Computed values

Calculations on the gas-phase dissociation ZnClBr → ZnBr + Cl with r²SCAN-D4//ωB97X-D3(BJ) (remark: not checked against measurements) yield a BDE(0 K) of 4.33 eV.

Calculations on the gas-phase dissociation Ru(allyl)Br(CO)3 → RuBr(CO)3 + allyl with B2GP-PLYP-D3(BJ)//ωB97X-D3(BJ) (remark: not checked against measurements) yield a BDE(0 K) of 2.89 eV.

Calculations on the gas-phase dissociation H2 → H + H (parent molecule: hydrogen) with B2GP-PLYP-D3(BJ)//ωB97X-D3(BJ) (remark: not checked against measurements) yield a BDE(0 K) of 4.34 eV.

With r²SCAN-D4//ωB97X-D3(BJ), we obtain for the gas-phase dissociation nBuNH2 → NH2CH2CH2 + C2H5 (parent molecule: butylamine) (remark: not checked against measurements) a BDE(0 K) of 3.32 eV.

Calculations on the gas-phase dissociation SiF(NCO) → SiF + NCO with PBE0-D3(BJ)//ωB97X-D3(BJ) (remark: not checked against measurements) yield a BDE(0 K) of 4.86 eV.

Calculations on the gas-phase dissociation NbEtF4 → NbEtF3 + F with B2GP-PLYP-D3(BJ)//ωB97X-D3(BJ) (remark: not checked against measurements) yield a BDE(0 K) of 5.38 eV.

With B2GP-PLYP-D3(BJ)//ωB97X-D3(BJ), we obtain for gas-phase PdO(OH) fragmentation yielding PdO and OH (remark: not checked against measurements) a BDE(0 K) of 2.69 eV.

Calculations on the splitting of a free SnF2(NH2) molecule into neutral SnF(NH2) and F fragments with ωB97M-V//ωB97X-D3(BJ) (remark: not checked against measurements) yield a BDE(0 K) of 2.91 eV.

Calculations on the gas-phase dissociation TiF4(NMe3) → TiF4 + NMe3 with r²SCAN-D4//ωB97X-D3(BJ) (remark: not checked against measurements) yield a BDE(0 K) of 0.96 eV.

Calculations on the gas-phase dissociation ZnMe(OiPr) → ZnMe + OiPr with ωB97M-V//ωB97X-D3(BJ) (remark: not checked against measurements) yield a BDE(0 K) of 3.80 eV.

Calculations on the gas-phase dissociation BMeCl → BMe + Cl with CCSD(T)//ωB97X-D3(BJ) (remark: not checked against measurements) yield a BDE(0 K) of 3.93 eV.

With PBE0-D3(BJ)//ωB97X-D3(BJ), we obtain for the splitting of a free Sn(O)H molecule into neutral SnH and O fragments (remark: not checked against measurements) a BDE(0 K) of 3.56 eV.